Task: estimate the PET-OMat-S (machine-learned potential) result for AlTi (space group P4/mmm) (same cell size and shape as MnAl).
Answer: second-order elastic constant C44 188.2 GPa

Q: What does PET-OMat-S (machine-learned potential) give for Co2RhTa (space group P4/mmm)?
A: The second-order elastic constant C44 is 178.7 GPa.

Q: What does PBE+D3(BJ) give for Zn2PBr (space group R3m) (remark: doubtful)?
A: The second-order elastic constant C44 is 5.86 GPa and the νH is 0.337.

Q: What does MACE-MPA-0 (machine-learned potential) give for PtTiSi2 (space group P4/mmm) (remark: doubtful: the cell is unstable against strain in DFT)?
A: The second-order elastic constant C44 is 39.61 GPa, the νH is 0.407, the speed of sound (longitudinal, polycrystalline) is 5.330 km s⁻¹, the vt (polycrystal) is 2.107 km s⁻¹ and the Debye temperature (elastic) is 296.2 K.

Task: estimate the MACE-MPA-0 (machine-learned potential) result for Nb2BO (space group R-3m).
Answer: second-order elastic constant C44 89.10 GPa, νH 0.344, speed of sound (longitudinal, polycrystalline) 6.798 km s⁻¹, vt (polycrystal) 3.311 km s⁻¹ and Debye temperature (elastic) 486.6 K

Q: What does MACE-MPA-0 (machine-learned potential) give for PbSn2Si (space group R3m)?
A: The second-order elastic constant C44 is 8.04 GPa, the νH is 0.369, the speed of sound (longitudinal, polycrystalline) is 3.003 km s⁻¹, the vt (polycrystal) is 1.369 km s⁻¹ and the Debye temperature (elastic) is 143.6 K.

Experiment gives W (Im-3m) a C44 of 151 GPa (bcc, single crystal, 298 K).
Task: estimate the r²SCAN result for α-W.
Answer: second-order elastic constant C44 152.3 GPa

As measured, ZnGeAs2 (I-42d) has a transverse speed of sound of 2.73 km/s and a Debye temperature of 263 K (from elastic constants).
Task: estimate the GGA-PBE result for chalcopyrite ZnGeAs2.
Answer: second-order elastic constant C44 47.48 GPa, νH 0.243, speed of sound (longitudinal, polycrystalline) 4.620 km s⁻¹, vt (polycrystal) 2.692 km s⁻¹ and Debye temperature (elastic) 310.3 K

Q: What does PET-OMat-S (machine-learned potential) give for HgCdMgSe3 (space group P3m1)?
A: The second-order elastic constant C44 is 13.20 GPa, the νH is 0.347, the speed of sound (longitudinal, polycrystalline) is 3.414 km s⁻¹, the vt (polycrystal) is 1.652 km s⁻¹ and the Debye temperature (elastic) is 179.6 K.

Q: What does PET-OMAD-S (machine-learned potential) give for Zn4C3 (space group R-3m)?
A: The second-order elastic constant C44 is 10.83 GPa, the νH is 0.419, the speed of sound (longitudinal, polycrystalline) is 5.206 km s⁻¹, the vt (polycrystal) is 1.944 km s⁻¹ and the Debye temperature (elastic) is 287.1 K.

Q: What does GGA-PBEsol give for InMnBr3 (space group R3m) (remark: not the ground state)?
A: The second-order elastic constant C44 is 11.86 GPa, the maximum site-projected spin moment is 4.300 Bohr magnetons, the νH is 0.311, the speed of sound (longitudinal, polycrystalline) is 3.074 km s⁻¹, the vt (polycrystal) is 1.610 km s⁻¹ and the Debye temperature (elastic) is 174.4 K.

Task: estimate the SevenNet-0 (machine-learned potential) result for Al5GaN4As2 (space group P31m).
Answer: second-order elastic constant C44 37.05 GPa, νH 0.335, Vickers hardness (empirical model) 5.373 GPa, speed of sound (longitudinal, polycrystalline) 6.050 km s⁻¹, vt (polycrystal) 3.014 km s⁻¹ and Debye temperature (elastic) 412.9 K